Simulation summary

| formula | space group | system | theory | remark | result |
|---|---|---|---|---|---|
| monoclinic Ga2O3 | - | K_{Ga}, charge -1, spin 1/2, on the Ga site with 6 O at a mean 2.00 Å, about C1 symmetry, nucleus: Ga with 4 O at 1.83 to 1.85 Å, 2.91 Å from the atom with the most spin | HSE06 hybrid DFT | this charge is never the stable one | ⁶⁹Ga nuclear quadrupole coupling eQV_zz/h 13.5 MHz; asymmetry parameter η 0.66; Voronoi spin population of the atom -0.003 electrons; local s-channel spin population (PAW-sphere projection) -0.001 electrons; p contribution to the site's PAW-sphere spin magnetisation -0.002 electrons |
| monoclinic InGaZnO4 | P2/m | Ir_{Ga}, Ga and Zn ordered in rows, charge 0, spin 1, about Cs symmetry, nucleus: Ga with 5 O at 1.86 to 2.21 Å, 3.39 Å from the atom with the most spin, mean of 2 alike | PBEsol on HSE06 geometries | - | ⁶⁹Ga nuclear quadrupole coupling eQV_zz/h 11.4 MHz; Voronoi spin population of the atom 0.015 electrons |
| hexagonal GaN | - | Cd_{Ga}–F_{i} pair, charge -1, spin 1/2, about C1 symmetry, nucleus: Ga with 4 N at 1.96 to 2.02 Å and 1 F at 1.99 Å, 2.02 Å from the atom with the most spin | PBEsol on HSE06 geometries | - | ⁶⁹Ga nuclear quadrupole coupling eQV_zz/h 15.0 MHz; Voronoi spin population of the atom -0.003 electrons |
| m-ZrO2 | - | C_{O}–Ga_{Zr} pair, charge +2, spin 1/2, on the O site with 3 Zr at a mean 2.09 Å, about C1 symmetry, nucleus: Ga with 1 C at 1.90 Å and 4 O at 1.93 to 2.04 Å, part of the defect, 1.9 Å from the atom with the most spin | r²SCAN on HSE06 geometries | - | ⁶⁹Ga nuclear quadrupole coupling eQV_zz/h -27.8 MHz; Voronoi spin population of the atom 0.031 electrons |